First-principles data

Compound	Symmetry	Functional	Result
Pd12Pt3Al	P4/mmm	DFT (r2SCAN)	nearest-neighbour Pd–Al distance 2.71 angstrom; Pd–Pd nearest-neighbor distance 2.71 angstrom; nearest-neighbour Pd–Pt distance 2.76 angstrom
Ba2Ir4Sn5	Cmcm	DFT (r2SCAN)	nearest-neighbour Ir–Sn distance 2.55 angstrom; nearest-neighbour Ba–Sn distance 3.53 angstrom
Ba5Er2Al2ZrO13	P63/mmc	DFT (r2SCAN)	nearest-neighbour Al–O distance 1.72 angstrom; nearest-neighbour Zr–O distance 2.09 angstrom; nearest-neighbour Er–O distance 2.21 angstrom; nearest-neighbour Ba–O distance 2.74 angstrom
Cu3GeF8	C222	r²SCAN+U	nearest-neighbour Ge–F distance 1.80 angstrom; nearest-neighbour Cu–F distance 1.90 angstrom
cubic CuNiSnY	F-43m, No. 216	DFT (r2SCAN)	nearest-neighbour Cu–Sn distance 2.82 angstrom; nearest-neighbour Ni–Sn distance 2.82 angstrom; nearest-neighbour Y–Ni distance 2.82 angstrom
monoclinic Co5Si	C2/m, No. 12	DFT (r2SCAN)	nearest-neighbour Co–Si distance 2.37 angstrom; Co–Co nearest-neighbor distance 2.40 angstrom
rhombohedral copper aluminum selenide	R3m, No. 160	DFT (r2SCAN)	nearest-neighbour Al–Se distance 2.30 angstrom; nearest-neighbour Cu–Se distance 2.35 angstrom
orthorhombic Ca2F8GaNa	Cmmm, No. 65	DFT (r2SCAN)	nearest-neighbour Ga–F distance 1.89 angstrom; nearest-neighbour Na–F distance 2.14 angstrom; nearest-neighbour Ca–F distance 2.19 angstrom
RbNaCeF6	P-31c	DFT (r2SCAN)	nearest-neighbour Ce–F distance 2.17 angstrom; nearest-neighbour Na–F distance 2.30 angstrom; nearest-neighbour Rb–F distance 2.84 angstrom
tetragonal Tb5Tl3	I4/mcm, No. 140	DFT (r2SCAN)	Tb–Tb nearest-neighbor distance 3.12 angstrom; Tl–Tl nearest-neighbor distance 3.12 angstrom; nearest-neighbour Tb–Tl distance 3.15 angstrom
Sr6PS2Br3	C2/m	r²SCAN+rVV10	nearest-neighbour Sr–P distance 2.94 angstrom; nearest-neighbour Sr–S distance 2.96 angstrom; nearest-neighbour Sr–Br distance 3.20 angstrom
tetragonal IrPd4Ti5	P4/mmm, No. 123	DFT (r2SCAN)	nearest-neighbour Ti–Ir distance 2.68 angstrom; nearest-neighbour Ti–Pd distance 2.77 angstrom
cubic TiV2W	F-43m, No. 216	DFT (r2SCAN)	nearest-neighbour Ti–V distance 2.69 angstrom; nearest-neighbour Ti–W distance 2.69 angstrom; V–V nearest-neighbor distance 2.69 angstrom
tetragonal B4CaIr4	P42/n, No. 86	DFT (r2SCAN)	B–B nearest-neighbor distance 1.85 angstrom; nearest-neighbour Ir–B distance 2.10 angstrom; nearest-neighbour Ca–B distance 2.88 angstrom
Mo3C2	R-3c	DFT (r2SCAN)	nearest-neighbour Mo–C distance 2.10 angstrom
monoclinic MnRb2S6Sc2	C2/m, No. 12	DFT (r2SCAN)	nearest-neighbour Mn–S distance 2.40 angstrom; nearest-neighbour Sc–S distance 2.58 angstrom; nearest-neighbour Rb–S distance 3.27 angstrom